Computed values

trigonal Co3WN5 in P3m1, #156 was studied in r2SCAN meta-GGA, where its ΔH_f equals 0.0 eV per atom.

Within r2SCAN meta-GGA, orthorhombic YCuO3 in Pnma, #62 is found to have a ΔH_f of -2.3 eV per atom.

Within r2SCAN meta-GGA, tetragonal MoTc2 in I4/mmm, #139 (non-spin-polarized) is found to have a ΔH_f of 0.1 eV per atom.

hexagonal Cu5MnSc6O13 in P-6m2, #187 was studied in r2SCAN+U, where its ΔH_f equals -2.7 eV per atom.

Within r2SCAN meta-GGA, tetragonal Sr2OTe in I-42d, #122 is found to have a ΔH_f of -2.3 eV per atom.

orthorhombic P3O7 in Pnma, #62 was studied in r2SCAN+rVV10, where its ΔH_f equals -2.1 eV per atom.

Within r2SCAN+rVV10, monoclinic Be3Al2C3 in C2/c, #15 (non-spin-polarized) is found to have a ΔH_f of -0.2 eV per atom.

monoclinic ScGe3As5 in C2/m, #12 was studied in r2SCAN+rVV10, where its ΔH_f equals -0.2 eV per atom.

cubic Ta6Mn23 in Fm-3m, #225 was studied in r2SCAN meta-GGA, where its ΔH_f equals 0.0 eV per atom.

tetragonal Ga16Si in P42/n, #86 (non-spin-polarized) was studied in r2SCAN meta-GGA, where its ΔH_f equals 0.1 eV per atom.

Within r2SCAN+rVV10, RuWO5 in Cc is found to have a ΔH_f of -1.8 eV per atom.

Within r2SCAN meta-GGA, hexagonal WRe2Os2C2 in P63/mmc, #194 is found to have a ΔH_f of -0.1 eV per atom.

Within r2SCAN meta-GGA, Hf2IrCu in Fm-3m is found to have a ΔH_f of -0.6 eV per atom.

MgCo2Be8Si in I-42d was studied in r2SCAN meta-GGA, where its ΔH_f equals -0.2 eV per atom.

ZrCo2Ag in Fm-3m was studied in r2SCAN meta-GGA, where its ΔH_f equals 0.1 eV per atom.

MoNi2Cu in Pmmm was studied in r2SCAN meta-GGA, where its ΔH_f equals 0.0 eV per atom.

orthorhombic Sr3AuPO2 in Pmm2, #25 was studied in r2SCAN meta-GGA, where its ΔH_f equals -2.0 eV per atom.

Within r2SCAN meta-GGA, trigonal ZrTi2Fe2Rh3Sn3 in P3m1, #156 is found to have a ΔH_f of -0.6 eV per atom.

PrZn3MnN4 in P3m1 was studied in r2SCAN meta-GGA, where its ΔH_f equals -0.4 eV per atom.

trigonal Zr2N2Te in P-3m1, #164 was studied in r2SCAN+rVV10, where its ΔH_f equals -1.7 eV per atom.

Within r2SCAN+rVV10, tetragonal Bi3O2SeSCl in P4/nmm, #129 is found to have a ΔH_f of -1.0 eV per atom.

Within r2SCAN meta-GGA, orthorhombic ZrTaOs in Imma, #74 is found to have a ΔH_f of -0.5 eV per atom.

tetragonal Ba3Mn4Zn4As4Te5 in I-4m2, #119 was studied in r2SCAN+rVV10, where its ΔH_f equals -0.8 eV per atom.

Within r2SCAN meta-GGA, rhombohedral MgSc2MoO6 in R3, #146 is found to have a ΔH_f of -3.1 eV per atom.